DFT results

TlCrO₂Cl₂ (Pmm2), ISPIN = 1 / rVV10 / volume 19 Å³/atom